Ag2 Ge1 Ni1 S4 (space group P1) by r²SCAN and PBEsol+U => wavenumber of the most intense infrared band 369 1/cm, absolute infrared intensity of the most intense band 361 km/mol, total infrared intensity 1732 km/mol, highest polar longitudinal optical phonon frequency 386 1/cm
Eu2MgSi2O7 (space group P-421m) by PBEsol+U => wavenumber of the most intense infrared band 964 1/cm, absolute infrared intensity of the most intense band 1421 km/mol, total infrared intensity 6921 km/mol, highest polar longitudinal optical phonon frequency 1044 1/cm
Be1 Li1 Sb1 (space group P63mc) by r²SCAN => wavenumber of the most intense infrared band 274 1/cm, absolute infrared intensity of the most intense band 730 km/mol, total infrared intensity 1128 km/mol, highest polar longitudinal optical phonon frequency 461 1/cm
P2 S6 Sr2 (space group P21/c) by r²SCAN => wavenumber of the most intense infrared band 576 1/cm, absolute infrared intensity of the most intense band 670 km/mol, total infrared intensity 2666 km/mol, highest polar longitudinal optical phonon frequency 626 1/cm
O8 Sc1 Se2 V1 (space group P21/c) by r²SCAN => wavenumber of the most intense infrared band 769 1/cm, absolute infrared intensity of the most intense band 1509 km/mol, total infrared intensity 9752 km/mol, highest polar longitudinal optical phonon frequency 1062 1/cm
Ca4 Mn2 O7 (space group Cmce) by r²SCAN+U and HSE06 => wavenumber of the most intense infrared band 444 1/cm, absolute infrared intensity of the most intense band 1610 km/mol, total infrared intensity 10251 km/mol, highest polar longitudinal optical phonon frequency 812 1/cm
Ba1 O3 Sn2 (space group C2/c) by r²SCAN => wavenumber of the most intense infrared band 415 1/cm, absolute infrared intensity of the most intense band 1319 km/mol, total infrared intensity 4466 km/mol, highest polar longitudinal optical phonon frequency 673 1/cm
Ag2SiS3 (space group Cmc21) by r²SCAN => wavenumber of the most intense infrared band 567 1/cm, absolute infrared intensity of the most intense band 616 km/mol, total infrared intensity 2125 km/mol, highest polar longitudinal optical phonon frequency 602 1/cm
Cu3 O4 P1 (space group P-3m1) by r²SCAN => wavenumber of the most intense infrared band 995 1/cm, absolute infrared intensity of the most intense band 3014 km/mol, total infrared intensity 4635 km/mol, highest polar longitudinal optical phonon frequency 1084 1/cm
As2 O5 (space group P41212) by r²SCAN => wavenumber of the most intense infrared band 795 1/cm, absolute infrared intensity of the most intense band 1605 km/mol, total infrared intensity 5366 km/mol, highest polar longitudinal optical phonon frequency 956 1/cm
N2 O1 Zr2 (space group P1) by r²SCAN => wavenumber of the most intense infrared band 309 1/cm, absolute infrared intensity of the most intense band 698 km/mol, total infrared intensity 9387 km/mol, highest polar longitudinal optical phonon frequency 769 1/cm
In1 O14 P4 Sb1 (space group Pna21) by r²SCAN => wavenumber of the most intense infrared band 1047 1/cm, absolute infrared intensity of the most intense band 1467 km/mol, total infrared intensity 16301 km/mol, highest polar longitudinal optical phonon frequency 1301 1/cm
P5 Sb1 (space group Cm) by r²SCAN+rVV10 and r²SCAN => wavenumber of the most intense infrared band 295 1/cm, absolute infrared intensity of the most intense band 78.5 km/mol, total infrared intensity 178 km/mol, highest polar longitudinal optical phonon frequency 458 1/cm
Al1 H6 Na3 (space group P21/c) by r²SCAN => wavenumber of the most intense infrared band 758 1/cm, absolute infrared intensity of the most intense band 2172 km/mol, total infrared intensity 14574 km/mol, highest polar longitudinal optical phonon frequency 1486 1/cm
B4 O7 Pb1 (space group Pmn21) by r²SCAN => wavenumber of the most intense infrared band 719 1/cm, absolute infrared intensity of the most intense band 1734 km/mol, total infrared intensity 13191 km/mol, highest polar longitudinal optical phonon frequency 1333 1/cm
FeGaTeO6 (space group P-31c) by r²SCAN+U and HSE06 => wavenumber of the most intense infrared band 512 1/cm, absolute infrared intensity of the most intense band 1829 km/mol, total infrared intensity 8122 km/mol, highest polar longitudinal optical phonon frequency 755 1/cm
Ca4 O6 Ru1 (space group R-3c) by PBEsol+U => wavenumber of the most intense infrared band 489 1/cm, absolute infrared intensity of the most intense band 1817 km/mol, total infrared intensity 8877 km/mol, highest polar longitudinal optical phonon frequency 646 1/cm
Bi2 Ge3 O9 (space group P63/m) by r²SCAN => wavenumber of the most intense infrared band 754 1/cm, absolute infrared intensity of the most intense band 3110 km/mol, total infrared intensity 10760 km/mol, highest polar longitudinal optical phonon frequency 909 1/cm
Nd1 O3 Sc1 (space group Pnma) by r²SCAN => wavenumber of the most intense infrared band 334 1/cm, absolute infrared intensity of the most intense band 756 km/mol, total infrared intensity 5347 km/mol, highest polar longitudinal optical phonon frequency 663 1/cm
Al2 O7 Sm2 Sr1 (space group I4/mmm) by r²SCAN => wavenumber of the most intense infrared band 460 1/cm, absolute infrared intensity of the most intense band 2969 km/mol, total infrared intensity 9636 km/mol, highest polar longitudinal optical phonon frequency 776 1/cm
Al2 Ca5 O14 Si3 (space group C2/c) by r²SCAN => wavenumber of the most intense infrared band 476 1/cm, absolute infrared intensity of the most intense band 2081 km/mol, total infrared intensity 19386 km/mol, highest polar longitudinal optical phonon frequency 1139 1/cm
LaMgB5O10 (space group P21/c) by r²SCAN => wavenumber of the most intense infrared band 888 1/cm, absolute infrared intensity of the most intense band 1358 km/mol, total infrared intensity 15740 km/mol, highest polar longitudinal optical phonon frequency 1468 1/cm
TlNb2PS10 (space group Pc) by r²SCAN+rVV10 and r²SCAN => wavenumber of the most intense infrared band 616 1/cm, absolute infrared intensity of the most intense band 423 km/mol, total infrared intensity 2072 km/mol, highest polar longitudinal optical phonon frequency 627 1/cm
F12 Ta2 V1 (space group P-1) by r²SCAN+U+rVV10 and HSE06 => wavenumber of the most intense infrared band 561 1/cm, absolute infrared intensity of the most intense band 950 km/mol, total infrared intensity 4172 km/mol, highest polar longitudinal optical phonon frequency 739 1/cm
Ag1 Bi1 Ca2 S4 (space group Fmm2) by r²SCAN => wavenumber of the most intense infrared band 135 1/cm, absolute infrared intensity of the most intense band 1130 km/mol, total infrared intensity 5138 km/mol, highest polar longitudinal optical phonon frequency 302 1/cm
Ge3 Si13 (space group P1) by r²SCAN => wavenumber of the most intense infrared band 166 1/cm, absolute infrared intensity of the most intense band 0.36 km/mol, total infrared intensity 7.09 km/mol, highest polar longitudinal optical phonon frequency 507 1/cm
olivine-type LiMgAsO4 by r²SCAN => wavenumber of the most intense infrared band 777 1/cm, absolute infrared intensity of the most intense band 483 km/mol, total infrared intensity 3514 km/mol, highest polar longitudinal optical phonon frequency 922 1/cm
Cl2 Co1 O2 Sr2 (space group I4/mmm) by r²SCAN+U and HSE06 => wavenumber of the most intense infrared band 291 1/cm, absolute infrared intensity of the most intense band 1314 km/mol, total infrared intensity 2950 km/mol, highest polar longitudinal optical phonon frequency 567 1/cm
O3 Pb1 Zr1 (space group R-3) by r²SCAN+rVV10 and r²SCAN => wavenumber of the most intense infrared band 372 1/cm, absolute infrared intensity of the most intense band 2495 km/mol, total infrared intensity 6123 km/mol, highest polar longitudinal optical phonon frequency 647 1/cm
O15 Ru4 Sr5 (space group P-3c1) by r²SCAN and HSE06 => wavenumber of the most intense infrared band 556 1/cm, absolute infrared intensity of the most intense band 9598 km/mol, total infrared intensity 33097 km/mol, highest polar longitudinal optical phonon frequency 779 1/cm
K2 O19 Si8 Zn2 (space group C2) by r²SCAN => wavenumber of the most intense infrared band 1069 1/cm, absolute infrared intensity of the most intense band 3631 km/mol, total infrared intensity 22277 km/mol, highest polar longitudinal optical phonon frequency 1232 1/cm
Ag1 Ba1 O3 Y1 (space group P21/m) by r²SCAN => wavenumber of the most intense infrared band 227 1/cm, absolute infrared intensity of the most intense band 977 km/mol, total infrared intensity 3893 km/mol, highest polar longitudinal optical phonon frequency 615 1/cm